Simulation summary

[DFT-LDA] ordered Cd₀.₈Zn₀.₂Se (space group R3̄m): theoretical bandgap = 0.0 eV